{"formula": "Cu2 Mg1 Zn4", "sg": "R-3m", "case": "(0001) facet, 6.2 Å film", "xc": "r²SCAN", "surface energy [J/m²]": 1.12}
{"formula": "Mg1 Pd4 Sc1 Sn2", "sg": "R-3m", "case": "(11-20) facet, 4.6 Å film", "xc": "HSE", "remark": "doubtful: it includes the strain energy of another functional's geometry", "surface energy [J/m²]": 1.04}